Simulation summary

SrI2 (Pnma), ion: I, by: vacancy, directions: 1 by r²SCAN+rVV10 (on a learned potential's structures, which DFT didn't relax again where its forces were small, with any size correction from that potential's own relaxations) => migration barrier for I by vacancies along the easiest path 0.28 eV